| crystal | symmetry | system | method | remark | result |
|---|---|---|---|---|---|
| Co₅CuGa₄(110) surface | P4/mmm, tetragonal | slab thickness = 6.0 Å | DFT-PBEsol | - | work function φ 4.90 eV |
| ordered YSc₁.₅In₀.₅N₃ | C2, monoclinic | neutral point defect V_{Sc} (site 2 of 3), 36-atom host supercell, chemical potentials taken from the elemental phases | DFT (r2SCAN) | - | E_f 9.66 eV |
| B₄NiZr(110) surface | Cmmm, orthorhombic | slab thickness = 11.2 Å | AM05 | - | work function φ 5.09 eV |
| Co3Pt2Cu7 | P2/m | - | hybrid DFT (HSE06) | doubtful: it includes the strain energy of another functional's geometry | E_f -0.12 eV per atom |